With DFT (r2SCAN), we obtain for the (0001) surface of Zr5Ge3 (space group P63/mcm) (ending in 2 Zr over Zr3Ge3) a WF of 2.87 eV. With DFT (r2SCAN), we obtain for the (010) epsilon-AuSn$_2$ surface (outermost layer Sn, subsurface Au) a WF of 4.29 eV. Calculations on the (01$\bar{1}$2) rhombohedral SrZr$_4$Se$_8$ surface (space group R$\bar{3}$m, no. 166) (outermost layer 2 Se, subsurface 2 Zr) with r²SCAN+rVV10 yield a WF of 4.77 eV. With DFT (r2SCAN), we obtain for the (0001) rhombohedral chromium sesquiselenide surface (space group R$\bar{3}$, no. 148) (outermost layer 3 Se, subsurface Cr) a WF of 6.12 eV. With DFT (r2SCAN), we obtain for the (0001) surface of Sc2Ni3Si (space group P63/mmc) (ending in Sc over Si) a WF of 3.33 eV. With DFT (r2SCAN), we obtain for the (101) tetragonal CaPd$_2$P$_2$ surface (space group I4/mmm, no. 139) (outermost layer half a plane of Ca, subsurface Pd) a WF of 2.50 eV. Calculations on the (101) surface of CaZn2In (space group Pmma) (ending in half a plane of Zn over Ca) with DFT (r2SCAN) yield a WF of 3.22 eV. Calculations on the (001) tetragonal Ca$_4$AuSn$_3$ surface (space group P4/mmm, no. 123) (outermost layer half a plane of Ca, subsurface Sn, Ca and Au) with DFT (r2SCAN) yield a WF of 2.42 eV. Calculations on the (001) orthorhombic YCo$_2$AsN surface (space group Cmcm, no. 63) (outermost layer Co, subsurface N) with DFT (r2SCAN) yield a WF of 4.43 eV. Calculations on the (20$\bar{1}$) monoclinic Ba$_7$SrPd$_3$ surface (space group Cm, no. 8) (outermost layer 4 Ba, subsurface 3 Pd) with r²SCAN+rVV10 yield a WF of 2.49 eV. With DFT (r2SCAN), we obtain for the (01-12) surface of HfNi3 (space group R-3m) (ending in HfNi over 2 Ni) a WF of 4.40 eV. With DFT (r2SCAN), we obtain for the (0001) hexagonal Sc$_7$P$_3$ surface (space group P6$_3$mc, no. 186) (outermost layer 3 Sc, subsurface Sc) a WF of 3.37 eV. With DFT (r2SCAN), we obtain for the (10$\bar{1}$0) hexagonal LaPd$_6$Ga$_4$ surface (space group P$\bar{6}$m2, no. 187) (outermost layer La, subsurface Pd) a WF of 2.84 eV. With DFT (r2SCAN), we obtain for the (11$\bar{2}$0) rhombohedral Ni$_3$Pt$_4$ surface (space group R3, no. 146) (outermost layer Ni, subsurface Pt, Ni and Pt) a WF of 4.73 eV. Calculations on the (110) monoclinic Cu$_2$HgSnTeS$_3$ surface (space group Cm, no. 8) (outermost layer half a plane of Te, subsurface Hg) with DFT (r2SCAN) yield a WF of 4.90 eV. With DFT (r2SCAN), we obtain for the (10$\bar{1}$0) hexagonal CrNb$_3$S$_6$ surface (space group P6$_3$22, no. 182) (outermost layer CrNb$_2$S$_4$, subsurface CrNb$_2$S$_4$) a WF of 4.29 eV. With DFT (r2SCAN), we obtain for the (10$\bar{1}$1) trigonal Zr$_3$C$_2$N surface (space group P$\bar{3}$m1, no. 164) (outermost layer half a plane of N, subsurface Zr) a WF of 3.36 eV. Calculations on the (001) tetragonal RhAu$_2$Zn$_3$ surface (space group P4/mmm, no. 123) (outermost layer half a plane of Zn, subsurface Au, Zn and Rh) with DFT (r2SCAN) yield a WF of 3.91 eV. Calculations on the (101) tetragonal LaScGe surface (space group I4/mmm, no. 139) (outermost layer La, subsurface Sc) with DFT (r2SCAN) yield a WF of 2.94 eV. Calculations on the (111) surface of C15 HfCo2 (space group Fd-3m) (ending in 3 Co over Hf) with DFT (r2SCAN) yield a WF of 4.83 eV. With DFT (r2SCAN), we obtain for the (0001) hexagonal Zr$_6$MnSe$_2$ surface (space group P$\bar{6}$2m, no. 189) (outermost layer Zr$_3$Se$_2$, subsurface Zr$_3$Mn) a WF of 3.25 eV. Calculations on the (111) cubic Ti$_7$SiN$_8$ surface (space group Fm$\bar{3}$m, no. 225) (outermost layer 2 N (out of 3 N), subsurface 4 Ti) with DFT (r2SCAN) yield a WF of 5.03 eV. Calculations on the (101) surface of Ni2CuZn3 (space group P4/mmm) (ending in NiZn over CuZn) with DFT (r2SCAN) yield a WF of 4.10 eV. With DFT (r2SCAN), we obtain for the (201) tetragonal Y$_2$Au$_2$In surface (space group P4/mbm, no. 127) (outermost layer Au, subsurface Y) a WF of 3.47 eV. With DFT (r2SCAN), we obtain for the (111) surface of FeIr3 (space group Pm-3m) (ending in FeIr3 over FeIr3) a WF of 5.22 eV. With DFT (r2SCAN), we obtain for the (001) tetragonal niobium monoarsenide surface (space group I4$_1$md, no. 109) (outermost layer As, subsurface Nb) a WF of 5.34 eV. With DFT (r2SCAN), we obtain for the (103) surface of LaRh2Si2 (space group I4/mmm) (ending in Rh over Si) a WF of 3.66 eV. Calculations on the (001) tetragonal Sr$_2$AuGa$_7$ surface (space group P4mm, no. 99) (outermost layer Sr, subsurface Ga) with DFT (r2SCAN) yield a WF of 2.11 eV. Calculations on the (0001) rhombohedral LaNiCuAl surface (space group R3m, no. 160) (outermost layer Cu, subsurface Al) with DFT (r2SCAN) yield a WF of 4.43 eV. Calculations on the (110) rock salt tin monoarsenide surface (outermost layer SnAs, subsurface SnAs) with DFT (r2SCAN) yield a WF of 4.61 eV. With DFT (r2SCAN), we obtain for the (001) orthorhombic Ca$_2$Ir$_5$B$_4$ surface (space group Fmmm, no. 69) (outermost layer 3 Ir, subsurface 2 B) a WF of 4.74 eV. With DFT (r2SCAN), we obtain for the (001) surface of Ni2MnGa (space group I4/mmm) (ending in 2 Ni over MnGa) a WF of 4.46 eV.